According to PBEsol, Zn at the Bi position (Zn(Bi)) (4-fold site) in a sheet of Bi2OS2 (sublattice concentration 1/8) (remark: doubtful) has a net spin magnetisation per cell of 0.182 μB and a maximum spin magnetic moment on a single atom of 0.037 μB.
According to PW91, a neutral Be vacancy in BeZnSe2 in P3m1 (36-atom cell) (remark: doubtful: the moment doesn't fit the electron count, so bands are partly filled on this k-mesh) has a net spin magnetisation per cell of 0.520 μB and a maximum spin magnetic moment on a single atom of 0.051 μB.
According to PBE, a neutral Ni vacancy defect (Vac(Ni)) in perovskite potassium trifluoronickelate (40-atom supercell) (remark: doubtful) has a net spin magnetisation per cell of 0.114 μB and a maximum spin magnetic moment on a single atom of 1.604 μB.
According to PBE, Te at the Cl position (Te(Cl)) (7-fold site) in LiCs2Cl3 in P21/m, no. 11 (sublattice concentration 1/12) has a net spin magnetisation per cell of 1.006 μB and a maximum spin magnetic moment on a single atom of 0.431 μB.